* InF3 (R-3c), gallium incorporated on the indium sublattice (Ga_In), site fraction 1/8: PBEsol (remark: doubtful: it includes the strain energy of another functional's geometry) ΔE_sub -0.45 eV
* Mg2Zn3Te5 (R3m), chlorine incorporated on the tellurium sublattice (Cl_Te) (site 4 of 5), site fraction 1/20: PBEsol ΔE_sub 0.16 eV
* Cs4Cl3Br (Pmmm), tellurium incorporated on the bromine sublattice (Te_Br), site fraction 1/4: LDA ΔE_sub 3.68 eV
* Si2CGe (P3m1), phosphorus incorporated on the germanium sublattice (P_Ge), site fraction 1/9: PBEsol ΔE_sub -0.77 eV
* CSiO4 (I41md), phosphorus incorporated on the oxygen sublattice (P_O) (1-fold site), site fraction 1/16: r2SCAN ΔE_sub 6.96 eV
* FeIn2S4 (I41/amd), Cr substituting for Fe, 1 in 4: rSCAN (remark: doubtful: it includes the strain energy of another functional's geometry) ΔE_sub -0.23 eV
* InGaO3 (R32), zirconium incorporated on the indium sublattice (Zr_In), site fraction 1/8: PET-OMat-S+D3(BJ) (machine-learned potential) ΔE_sub -4.53 eV
* SnGe2Si5 (P3m1), aluminum incorporated on the germanium sublattice (Al_Ge) (next to 1 Ge and 3 Si), site fraction 1/8: r2SCAN ΔE_sub 0.13 eV
* Ca2AsCl (P3m1), sulfur incorporated on the chlorine sublattice (S_Cl), site fraction 1/9: r2SCAN ΔE_sub 1.64 eV
* alpha-Si3N4, sulfur incorporated on the nitrogen sublattice (S_N) (site 4 of 4), site fraction 1/16: PBEsol ΔE_sub 4.72 eV
* AlB2-type VB2 (P6/mmm), Fe substituting for V, 1 in 8: SevenNet-0 (machine-learned potential) ΔE_sub 1.57 eV
* CaF2 (Fm-3m), oxygen incorporated on the fluorine sublattice (O_F), site fraction 1/32: SevenNet-l3i5 (machine-learned potential) ΔE_sub 4.00 eV
* RuIrO4 (Cmmm), antimony incorporated on the iridium sublattice (Sb_Ir), site fraction 1/4: PBEsol (remark: doubtful: two programs disagree under PBEsol) ΔE_sub -1.02 eV
* TaMoS2Se2 (P-6m2), phosphorus incorporated on the sulfur sublattice (P_S), site fraction 1/8: PET-OMAD-S (machine-learned potential) (remark: doubtful: it includes the strain energy of another functional's geometry) ΔE_sub 1.26 eV
* TaNbC (P3m1), Cr substituting for Nb, 1 in 9: PBE (remark: doubtful: it includes the strain energy of another functional's geometry) ΔE_sub 1.29 eV
* Sn2Ge5Si (I-4), Al substituting for Si, 1 in 4: RPBE (remark: doubtful: it includes the strain energy of another functional's geometry) ΔE_sub 0.06 eV
* SnC7 (P-43m), Al substituting for Sn, 1 in 4: LDA ΔE_sub -3.69 eV
* SrCaTi2O6 (I-42m), sodium incorporated on the calcium sublattice (Na_Ca), site fraction 1/4: r2SCAN ΔE_sub 4.84 eV
* BaSrTi2O6 (Cm), Zr substituting for Ti (site 1 of 2), 1 in 6: PBEsol (remark: doubtful) ΔE_sub -0.56 eV
* PbSn2SSe2 (P3m1), indium incorporated on the lead sublattice (In_Pb), site fraction 1/4: AM05 (remark: doubtful: it includes the strain energy of another functional's geometry) ΔE_sub 0.36 eV
* WMoS2Se2 (P3m1), iodine incorporated on the selenium sublattice (I_Se) (next to 3 Mo), site fraction 1/8: PBE+D3(BJ) ΔE_sub 1.48 eV
* InGa5P2As4 (P3m1), germanium incorporated on the gallium sublattice (Ge_Ga) (site 5 of 5), site fraction 1/15: PBE (remark: doubtful: it includes the strain energy of another functional's geometry) ΔE_sub 1.19 eV
* SiSn (P3m1), phosphorus incorporated on the silicon sublattice (P_Si) (next to 1 Si and 3 Sn), site fraction 1/12: PBEsol ΔE_sub 0.06 eV
* GaAlSb2 (Cm), mercury incorporated on the aluminum sublattice (Hg_Al), -1.5% biaxial strain in the (11-20) plane, 1/8 doping: PET-OMat-S (machine-learned potential) ΔE_sub 0.80 eV